## tetragonal intermetallic Ir₃Pt (P4/mmm)
BEEF-vdW results
density of states within about 0.4 eV of the Fermi level: 1.163 states/eV per atom

## triclinic Ba2 N3 P1 (P-1)
DD-r2SCANH+SOC results
calculated widest gap near the Fermi level: 3.499 eV
calculated gap between filled and empty levels: 3.499 eV